* TiTaNbIr in F-43m: HISS DOS within ~0.2 eV of EF 0.696 states/eV per atom, ⟨vF⟩ 4.015 10⁵ m/s
* Ag2CuGeS4 in I-4: r2SCAN+rVV10 DOS within ~0.2 eV of EF 0.729 states/eV per atom
* LaNiP in I41md: LDA (VWN) DOS within ~0.2 eV of EF 0.516 states/eV per atom
* infinite-layer CuCaO2, +2% equibiaxial strain in (100): SOGGA DOS within ~0.2 eV of EF 0.177 states/eV per atom, ⟨vF⟩ 6.663 10⁵ m/s, strain energy 5.978 meV per atom, average in-plane stress (σxx + σyy)/2 (tensile > 0) 4.327 GPa